crystal & space group & system & method & result \\
\hline
sphalerite ZnSe & - & zinc-on-selenium antisite (ZnSe) & hybrid DFT (HSE06) & zero-phonon line for hole capture in charge state +1 1.42 eV; structural relaxation energy after a defect of charge +1 captures a hole 0.57 eV; mean phonon energy E$_{ph}$ for capture of a hole by the +1 charge state 19 meV; lower-bound estimate of the Huang–Rhys parameter S for hole trapping in charge state +1 30.8; ΔE$_b$ (classical, nonradiative hole capture, q = +1) 0.31 eV; PL band maximum ħω_max for radiative capture of a VBM hole in charge state +1 0.85 eV \\
SrGaAlS$_4$ & P4/nbm, #125 & hydrogen interstitial defect ($\mathrm{H_{i}}$) & r2SCAN with HSE06 band edges & zero-phonon line for hole capture in charge state -1 2.14 eV; structural relaxation energy after a defect of charge -1 captures a hole 1.13 eV; mean phonon energy E$_{ph}$ for capture of a hole by the -1 charge state 16 meV; lower-bound estimate of the Huang–Rhys parameter S for hole trapping in charge state -1 70.5; ΔE$_b$ (classical, nonradiative hole capture, q = -1) 0.23 eV; PL band maximum ħω_max for radiative capture of a VBM hole in charge state -1 1.01 eV \\